{"formula": "AlBe4Fe", "sg": "No. 216", "xc": "r2SCAN meta-GGA", "lowest principal value of ρe-ph at 300 K from the r2SCAN functional [μΩ cm]": 22.59, "resistivity anisotropy ρ_max/ρ_min (r2SCAN)": 1.00, "electrical resistivity due to phonon scattering at 77 K, calculated with Ziman's formula and the r2SCAN functional [μΩ cm]": 1.09, "r2SCAN phonon-limited TCR at 300 K [% per K]": 0.496, "Drude momentum relaxation time at T = 300 K calculated with r²SCAN [fs]": 14.8, "plasma energy ħω_p (r2SCAN) [eV]": 3.82}